CCSD(T)//ωB97X-D3(BJ) gives e + IrI → Ir+ + I- + e (ion-pair production, gas phase) (remark: not checked against measurements; a ground state's spin is unsure) a reaction threshold energy from thermochemistry at 0 K of 8.29 eV.

CCSD(T)//ωB97X-D3(BJ) gives the gas-phase ion-pair formation e⁻ + SnMe2Br2 → SnMeBr2⁻ + CH3⁺ + e⁻ (remark: not checked against measurements) a reaction threshold energy from thermochemistry at 0 K of 9.47 eV.

CCSD(T)//ωB97X-D3(BJ) gives the gas-phase ion-pair formation e⁻ + ZnMeEt → ZnMe⁻ + C2H5⁺ + e⁻ (remark: not checked against measurements) a reaction threshold energy from thermochemistry at 0 K of 10.24 eV.

PBE0-D3(BJ)//ωB97X-D3(BJ) predicts that the dissociation of an isolated PHBr molecule into PBr and H⁻ upon capture of a free electron (remark: not checked against measurements) has a reaction threshold energy from thermochemistry at 0 K of 2.39 eV.

PBE0-D3(BJ)//ωB97X-D3(BJ) gives the ionizing collision of an electron with a free SeS₂ molecule producing SeS + S⁺ + 2e (remark: not checked against measurements) a reaction threshold energy from thermochemistry at 0 K of 12.81 eV.

CCSD(T)//ωB97X-D3(BJ) gives electron-impact ion-pair formation from gas-phase InCl₂Br giving InClBr⁺ and Cl⁻ (remark: not checked against measurements) a reaction threshold energy from thermochemistry at 0 K of 8.10 eV.

B2GP-PLYP-D3(BJ)//ωB97X-D3(BJ) gives the dissociation of an isolated Si(SiCl₃)Cl molecule into Si(SiCl₃) and Cl⁻ upon capture of a free electron (remark: not checked against measurements) a reaction threshold energy from thermochemistry at 0 K of 0.67 eV.

PBE0-D3(BJ)//ωB97X-D3(BJ) predicts that the gas-phase dissociative ionization e⁻ + AlH2(OMe) → AlH2 + OCH3⁺ (rearranged) + 2 e⁻ (remark: not checked against measurements) has a reaction threshold energy from thermochemistry at 0 K of 12.01 eV.